Calculated properties

Within r²SCAN+rVV10, wurtzite GaN with Sc on 8.33% of the cation sites ((0001) film at 0% biaxial strain, one quasi-random Ga44Sc4N48 cell) (remark: this method missed its lab check) is found to have an electronic dielectric constant in the basal plane of 5.49 and an electronic contribution-only relative permittivity ε∞,33, 3 ∥ c of 5.65.